- ZrTiGe2Si2(110) slab (F222, No. 22), 6.5 Å slab: LDA (remark: doubtful: it includes the strain energy of another functional's geometry) surface energy 2.0 J/m2
- CuIn2 (C2/m), (010) surface, 7.1 Å film: PBE surface energy 0.4 J/m2
- PdNiSi2(010) slab (Pmc2_1, No. 26), 17.5 Å slab: PET-MAD-S 1.6 (machine-learned potential) surface energy 1.9 J/m2
- ordered CdSe0.5Te0.5(11-20) slab (P3m1, No. 156), 8.9 Å slab: TPSS (remark: doubtful: it includes the strain energy of another functional's geometry) surface energy 0.2 J/m2
- trigonal Te (P3121), (0001) surface, 6.0 Å film: r2SCAN surface energy 0.3 J/m2
- Zn3SSeTe(11-20) slab (P3m1, No. 156), 8.1 Å slab: PBEsol surface energy 0.3 J/m2
- NiPd(10-10) slab (P-3m1, No. 164), 7.0 Å slab: SevenNet-0 (machine-learned potential) surface energy 1.2 J/m2
- 3C-GaP(110) slab, 11.7 Å slab: PBE surface energy 0.7 J/m2 [measured: surface energy 1.9 J/m² (zinc-blende, (110) face)]
- BeFeNiSi(110) slab (F-43m, No. 216), 9.5 Å slab: PBE (remark: doubtful: it includes the strain energy of another functional's geometry) surface energy 2.3 J/m2
- In2GaAl2Sb5(11-20) slab (R3m, No. 160), 6.8 Å slab: PET-MAD-S 1.6 (machine-learned potential) surface energy 0.6 J/m2
- ordered Hg0.5Zn0.5Se(11-20) slab (P3m1, No. 156), 6.3 Å slab: LDA (remark: doubtful: it includes the strain energy of another functional's geometry) surface energy 0.3 J/m2
- Nb2O5(010) slab (Pmmn, No. 59), 13.0 Å slab: r2SCAN surface energy 0.8 J/m2
- Cs2TiCl4Br2(110) slab (Imm2, No. 44), 18.0 Å slab: PBEsol surface energy 0.1 J/m2
- Pd2Au(001) slab (Cmcm, No. 63), 7.9 Å slab: EAM (force field) surface energy 1.4 J/m2
- NaZnSb(100) slab (P4/nmm, No. 129), 11.0 Å slab: LDA (VWN) (remark: doubtful: it includes the strain energy of another functional's geometry) surface energy 0.5 J/m2
- InGaAsBi(11-20) slab (R3m, No. 160), 6.6 Å slab: PET-OMat-S (machine-learned potential) surface energy 0.4 J/m2
- NbW2Si6(100) slab (C2/m, No. 12), 11.9 Å slab: MACE-MPA-0 (machine-learned potential) surface energy 2.3 J/m2
- HfTiNbN3(110) slab (I4mm, No. 107), 4.4 Å slab: RPBE (remark: doubtful: it includes the strain energy of another functional's geometry) surface energy 1.0 J/m2
- FeCoNi2B2(110) slab (Fmm2, No. 42), 7.2 Å slab: MACE-MPA-0 (machine-learned potential) surface energy 2.8 J/m2
- lacunar spinel GaTa4Se8(001) slab, 15.5 Å slab: PBEsol surface energy 0.4 J/m2
- Nb2Se3(010) slab (P2_1/m, No. 11), 6.9 Å slab: PET-OMAD-S (machine-learned potential) surface energy 0.9 J/m2
- TiO2(10-11) slab (P3_121, No. 152), 7.8 Å slab: PBEsol surface energy 0.3 J/m2 [measured: TiO2 (rutile, P42/mnm): mean surface energy 2.2 J/m² (anhydrous surface)]
- AgCuIn4(100) slab (I422, No. 97), 6.8 Å slab: PBEsol surface energy 0.6 J/m2
- wurtzite InN(10-10) slab (P6_3mc, No. 186), 12.3 Å slab: PW91 (remark: doubtful: it includes the strain energy of another functional's geometry) surface energy 1.2 J/m2
- ordered Mg0.25Zn0.75S(11-20) slab (P3m1, No. 156), 9.6 Å slab: PBEsol surface energy 0.5 J/m2
- In3Cu5O4(100) slab (P2, No. 3), 4.5 Å slab: r2SCAN (remark: doubtful: it includes the strain energy of another functional's geometry) surface energy 0.5 J/m2
- ordered CdS0.5Se0.5(11-20) slab (P3m1, No. 156), 4.3 Å slab: PBEsol+D3(BJ) (remark: doubtful: it includes the strain energy of another functional's geometry) surface energy 0.5 J/m2
- α-cristobalite SiO2(001) slab (P4_12_12, No. 92), 8.9 Å slab: PBE surface energy 1.9 J/m2 [measured: SiO2 (phase not stated): mean surface energy 0.287 J/m²]
- CoAuC2Se2(010) slab (Pc, No. 7), 16.9 Å slab: PBE surface energy 0.1 J/m2
- Ga2BAs3(11-20) slab (P3m1, No. 156), 3.9 Å slab: PBE surface energy 0.3 J/m2
- Ta2TiC3(10-10) slab (P-3m1, No. 164), 8.1 Å slab: PET-OMat-S (machine-learned potential) surface energy 3.4 J/m2
- defect stannite ZnGa2S4(101) slab, 13.9 Å slab: PBE+D3(BJ) (remark: doubtful: it includes the strain energy of another functional's geometry) surface energy 0.8 J/m2